Computed values

We ran r2SCAN+rVV10 on zinc-blende lithium bromide (110) and found that its surface energy γ is 0.29 J/m².

When the (001) surface of Li2Hg3Cd6GeTe4Se8 in P222 is calculated with r2SCAN+rVV10, the surface energy γ is 0.35 J/m².

When tetragonal AlCd2RbTe4 (001) in #121 is calculated with r2SCAN+rVV10, the surface energy γ is 0.31 J/m².

When monoclinic GaGdIn6Se20 (001) in #4 is calculated with DFT (r2SCAN), the surface energy γ is 0.13 J/m².

We ran DFT (PBEsol) on tetragonal AlIr3Si3 (113) in #76 and found that its surface energy γ is 2.12 J/m².

We ran DFT (r2SCAN) on monoclinic AgCu2O4 (100) in #12 and found that its surface energy γ is 0.27 J/m².

We ran DFT (r2SCAN) on orthorhombic Co3CuInNb3Sn2 (110) in #44 (no spin) and found that its surface energy γ is 2.04 J/m².

We ran DFT (r2SCAN) on the (100) facet of triclinic Na2S2O7 (sodium disulfate) in #2 and found that its surface energy γ is 0.27 J/m².

We ran DFT (r2SCAN) on trigonal CuLi24P4Zn7 (10-10) in #156 (remark: perhaps lowered by a distortion) and found that its surface energy γ is 0.69 J/m².

When the (10-11) surface of TaCo in R-3m is calculated with DFT (r2SCAN), the surface energy γ is 2.96 J/m².

We ran DFT (r2SCAN) on tetragonal La2O32Sr29 (105) in #139 and found that its surface energy γ is 0.93 J/m².

We ran DFT (r2SCAN) on the (112) surface of TaCoNi2 in I4/mmm and found that its surface energy γ is 2.52 J/m².

When CaCu5-type Co5Th (21-31) is calculated with DFT (r2SCAN), the surface energy γ is 1.91 J/m².

When orthorhombic Al3CuN5P (151) in #20 is calculated with DFT (r2SCAN) (remark: may be polar), the surface energy γ is 2.60 J/m².

We ran DFT (r2SCAN) on trigonal O5TeY4 (01-13) in #164 and found that its surface energy γ is 0.82 J/m².

We ran DFT (r2SCAN) on the (01-1) surface of KNaAg2Zn2Si2O8 in P1 and found that its surface energy γ is 0.66 J/m².

When orthorhombic BaCaPd4Si4 (001) in #51 is calculated with DFT (r2SCAN), the surface energy γ is 0.87 J/m².

We ran DFT (r2SCAN) on tetragonal AlO6SbTi (110) in #102 and found that its surface energy γ is 1.11 J/m².

We ran DFT (r2SCAN) on the (100) surface of Ti3V5Co8Cu3Si8 in Pmm2 (no spin) and found that its surface energy γ is 2.52 J/m².

When orthorhombic Br5Cd2Li5Mg2Te5Zn (100) in #31 is calculated with DFT (r2SCAN), the surface energy γ is 0.23 J/m².

We ran r2SCAN+rVV10 on wurtzite indium antimonide (11-20) and found that its surface energy γ is 0.49 J/m².

We ran DFT (r2SCAN) on orthorhombic AlO6Pd2 (120) in #60 and found that its surface energy γ is 1.47 J/m².

When orthorhombic ordered Ga0.25Al0.75N (110) in #31 is calculated with r2SCAN+rVV10, the surface energy γ is 2.56 J/m².

When monoclinic CdPSbSn (110) in #9 is calculated with r2SCAN+rVV10 (remark: may be polar), the surface energy γ is 0.65 J/m².